{"formula": "RuH2(PF3)4 adsorbate on the Al termination of RuAl(100) with an existing C2H5 adlayer (4.3 C2H5 nm⁻²)", "case": "lateral cell area: 1.61 nm²", "xc": "rev-vdW-DF2", "remark": "an adsorbed state may be short-lived; only a state on top of the layer, and a chemisorbed one may have been missed", "longest ruthenium-phosphorus bond length in the adsorbate [Å]": 2.26, "longest fluorine-phosphorus bond length in the adsorbate [Å]": 1.58, "Ru-H bond length of the adsorbed species [Å]": 1.65}